[DFT (PBEsol)] Cs3Rb2CuSb2 (R-3m), +1.5% shear strain between [0001] and [11-20]: strain energy per atom = 0.123 meV/atom, shear stress component = 0.066 GPa
[r2SCAN+rVV10] Ge₂SSeTe₂ (P3m1): bulk modulus K = 26 GPa